Calculated properties

At the r2SCAN+D3(BJ) level, BiSbS2Te in P2/m shows an energy of formation of -0.27 eV/atom.
According to DFT-LDA, the hafnium titanium silicide HfTiSi in P$\bar{6}$2m, #189 has an energy of formation of -0.81 eV/atom.
At the DFT-LDA level, Hf$_3$BN in R3m, #160 shows an energy of formation of -1.06 eV/atom.
According to HSE06 hybrid DFT, PtAuSn$_4$ intermetallic in P4/mmm, #123 has an energy of formation of -0.27 eV/atom.
According to MS-PBEl, the magnesium zirconium carbide MgZr$_3$C in Pm$\bar{3}$m, #221 has an energy of formation of -0.38 eV/atom.
At the HSE06 hybrid DFT level, the lead zirconium tin oxide Pb$_3$Zr$_2$SnO$_9$ in P3m1, #156 shows an energy of formation of -2.16 eV/atom.
According to r2SCAN meta-GGA, Zn6Ag2B in Fm-3m has an energy of formation of 0.20 eV/atom.
According to SCAN, BaSrBiSbO6 in R3 has an energy of formation of -2.26 eV/atom.
According to PET-OMat-S (machine-learned potential), VRh in P4/mmm has an energy of formation of -0.36 eV/atom.
At the r2SCAN meta-GGA level, Cs2LiRhF6 in P-3m1 shows an energy of formation of -2.66 eV/atom.
At the rev-vdW-DF2 level, the potassium silver iridium hydride K$_2$AgIrH$_6$ in P$\bar{3}$m1, #164 shows an energy of formation of -0.27 eV/atom.
According to r2SCAN meta-GGA, TiAgZnGa intermetallic in P4mm, #99 has an energy of formation of -0.20 eV/atom.
According to DFT (PBEsol), ZrTiN2 in P-6m2 has an energy of formation of -1.80 eV/atom.
At the DFT (PBEsol) level, the barium strontium calcium fluoride Ba$_3$SrCa$_2$F$_6$ in C2/m, #12 shows an energy of formation of -2.90 eV/atom.
According to HSE06 hybrid DFT, Zr3Au3Cu2 in P-62m has an energy of formation of -0.36 eV/atom.
According to MS0, In$_2$AsBi in I$\bar{4}$2d, #122 has an energy of formation of -0.12 eV/atom.